Calculated properties

Crystal  Space group  Case  Method  Remark  Calculated smallest valence-to-conduction band gap at the same k-point [eV]
InGaSb2  -  (11-20) film, about 9 Å thick, with As for the outermost Sb  revTPSS  -  1.205
Si2CGe  P3m1  (11-20) surface, 6.8 Å film  DFT-PBEsol  doubtful: the gap is so narrow that the bands may be crossed or inverted  0.490